Calculated properties

α-cristobalite SiO2(101) surface with a single-silanol density of 4.9 nm⁻², reaction O-La(C5H5)2* + O3 → O-La(C5H5)(C5H5O3)* (oxidant's insertion; following O-H* + LaCp3 → O-La(C5H5)2* + CpH; the grafted La is bonded to two O and two OH of the surface), 1.63 nm² cell by HSE06-D3(BJ)//r²SCAN+rVV10 (remark: not checked against measurements; its electronic state is in doubt) => ΔE_ads before reaction (negative if bound) -0.06 eV
Si(110) with H termination away from the reaction site, reaction Si2H6(g) → SiH3* + SiH3* (dissociative adsorption) at two top atoms that face each other across a trough (bare Si and bare Si), 1.25 nm² cell by RPBE//r²SCAN+rVV10 (remark: not checked against measurements) => ΔE_ads before reaction (negative if bound) 0.20 eV, energy of the product relative to the separated reactants -1.58 eV
β-Si3N4(0001) facet functionalized with F at 6.0/nm² and NH at 6.0/nm², etch step (*N)2(*NH)SiF + Cl(g) → (*N)2SiClF + *NH• (Cl• breaking the Si-N back bond (to *NH), from the Si side), 1.50 nm² cell by r²SCAN+rVV10 (remark: not checked against measurements; the gas has taken charge in one state, which semilocal DFT tends to put too low; without the halogen atom's spin-orbit coupling) => adsorption energy of the reactant in the initial state, negative when bound -0.50 eV
H-Ge(100) surface (2×1, 1 H on each dimer atom), etch step (*Ge)2(*GeH)GeCl + HCl(g) → (*Ge)(*GeH)GeCl2 + *GeH (HCl breaking the Ge-Ge back bond), 1.28 nm² cell by rev-vdW-DF2//r²SCAN+rVV10 (remark: not checked against measurements) => energy of adsorption before reaction (negative = favourable) -0.31 eV, E(product) − E(separated reactants) 0.13 eV